Computed values

C28H20N2O2S2 in P2_1/c, external pressure of 1 GPa / HSE06+D3(BJ) / calculated direct band gap 1.919 eV